Calculated properties

| formula | space group | case | theory | remark | result |
|---|---|---|---|---|---|
| WPd12 | Im-3 | Co substituting for Pd, 1 in 24 | DFT-r2SCAN | - | unit-cell parameter a 7.370 Å; average distance from the dopant site to its 11 nearest neighbors 2.721 Å; ΔV_atom/V_atom -0.577 % |
| ZrGeO4 | I41/a | Li substituting for Ge, 1 in 10 | DFT-PBEsol | - | computed widest band gap in the vicinity of the Fermi level 3.559 eV; computed HOMO-LUMO gap 0.000 eV |
| RhCo₂Ag | P3m1 | point defect Ni(Co) (next to 9 Co and 3 Rh), 1 in every 18 substituted | DFT-r2SCAN | doubtful: the cells may differ in a second way, such as a distortion that only some of them made, so their differences needn't come from the stated change | unit-cell parameter a 2.675 Å; unit cell dimension c 8.609 Å; average distance from the dopant site to its 12 nearest neighbors 2.584 Å; ΔV_atom/V_atom 0.213 % |
| MgCu2SiS4 | Pmn21 | Ru substituting for Si, 1 in 4 | DFT-r2SCAN | - | unit-cell parameter a 7.569 Å; unit cell dimension b 6.417 Å; unit cell dimension c 6.181 Å; average distance from the dopant site to its 4 nearest neighbors 2.239 Å; ΔV_atom/V_atom 0.695 % |
| SrZnO₂ | P3₁21 | - | rigid-ion Morse (force field) | - | bulk modulus 86 GPa |
| MoO₃ | Pnna | point defect V(O)⁰ (next to 1 Mo), 32-site supercell, μ_Mo at the Mo-rich limit | DFT-PBEsol | - | formation energy E_f 0.7 eV |
| CrRh | P4/mmm | - | DFT-PBEsol | - | lowest optical phonon frequency at Γ (imaginary shown as negative) 164.0 cm-1 |
| Y₂Sb | P4/nmm | - | OFR2 | - | DOS within ~0.2 eV of EF 0.792 states/eV per atom |